Calculated properties

According to PET-OMAD-S (machine-learned potential), ordered PbS0.5Se0.5 (No. 59) (external pressure of 1.5 GPa) (remark: doubtful: it includes the strain energy of another functional's geometry) has an enthalpy difference with respect to the P4/nmm structure of -0.250 meV/atom.
At the MACE-MPA-0 (machine-learned potential) level, WS3 (No. 221) (external pressure of 3 GPa) (remark: doubtful: it includes the strain energy of another functional's geometry) shows an enthalpy difference with respect to the P4/nmm structure of 73.04 meV/atom.